Computed values

evGW0 from PBE run on SiNH in Pca2₁, no. 29 finished: evGW0 direct band gap = 7.98 eV